First-principles data

crystal  case  method  remark  area share of the (110) faces [%]
Wulff shape of zinc blende (F-43m) GaN  bare, built from the faces (110)  r2SCAN+rVV10  not checked against measurements  100